{"compound": "monoclinic YBi2SbS6", "space_group": "Cm", "system": "sheet, number of layers: 2", "method": "r²SCAN+rVV10", "theoretical smallest direct gap [eV]": 1.341}
{"compound": "(010) α′-Ga2S3 surface", "space_group": "Cc", "system": "t_film = 13.1 Å", "method": "PBE+D3(BJ)", "theoretical smallest direct gap [eV]": 1.782, "experimental value": "bulk Ga2S3 (Cc): band gap 3.2 eV"}
{"compound": "(010) orthorhombic GeSi3 surface", "space_group": "Imm2", "system": "H-terminated 19.2 Å slab", "method": "DFT-PBEsol", "theoretical smallest direct gap [eV]": 0.446}
{"compound": "(001) tetragonal SnGeO4 surface", "space_group": "P-421m", "system": "t_film = 18.3 Å", "method": "RPBE+D3", "theoretical smallest direct gap [eV]": 0.247}
{"compound": "(100) tetragonal PbSn4Se5 surface", "space_group": "I4/mmm", "system": "t_film = 8.6 Å", "method": "DFT-HSE06", "theoretical smallest direct gap [eV]": 1.352}
{"compound": "(11-20) rhombohedral GeTe surface", "system": "t_film = 16.9 Å", "method": "DFT-PBEsol", "theoretical smallest direct gap [eV]": 0.690}
{"compound": "(001) tetragonal AgReO4 surface", "space_group": "I41/a", "system": "t_film = 11.3 Å", "method": "HSE06@PBE", "theoretical smallest direct gap [eV]": 3.942}
{"compound": "(010) monoclinic CdV2O6 surface", "space_group": "C2/m", "system": "t_film = 5.4 Å", "method": "SCAN", "theoretical smallest direct gap [eV]": 2.970}
{"compound": "Bi2Te3", "space_group": "R-3m", "system": "sheet, 1 layer", "method": "HSE06@PBE", "theoretical smallest direct gap [eV]": 1.873, "experimental value": "bulk Bi2Te3 (R-3m): smallest direct gap 0.18 eV"}
{"compound": "KI", "space_group": "Pm-3m", "system": "(110) surface, 12.3 Å film", "method": "PBE+SOC", "theoretical smallest direct gap [eV]": 3.073, "experimental value": "bulk KI (rocksalt, Fm-3m): band gap 6.0 eV"}
{"compound": "(10-10) hexagonal SnC surface", "space_group": "P63mc", "system": "H-terminated 9.2 Å slab", "method": "HSEsol", "theoretical smallest direct gap [eV]": 2.710}
{"compound": "(110) zinc-blende CdSe surface", "space_group": "F-43m", "system": "t_film = 12.9 Å", "method": "HSE06@PBE", "theoretical smallest direct gap [eV]": 1.916, "experimental value": "bulk CdSe (zincblende, F-43m): band gap 1.7 eV (300 K)"}
{"compound": "P2S3", "space_group": "P-1", "system": "sheet, 1 layer", "method": "PBE+D3(BJ)", "theoretical smallest direct gap [eV]": 2.258}
{"compound": "Sr2HfZrO6", "space_group": "I4/m", "system": "(100) surface, 8.6 Å film", "method": "DFT-PBEsol", "theoretical smallest direct gap [eV]": 3.727}
{"compound": "(001) rutile SnO2 surface", "space_group": "P42/mnm", "system": "t_film = 6.4 Å", "method": "DFT-PBEsol", "theoretical smallest direct gap [eV]": 0.852, "experimental value": "SnO2 (P42/mnm): band gap 3.5 eV (n-type electrode)"}
{"compound": "(100) tetragonal SnSiO4 surface", "space_group": "P-421m", "system": "t_film = 4.5 Å", "method": "HSE06@PBE", "theoretical smallest direct gap [eV]": 4.477}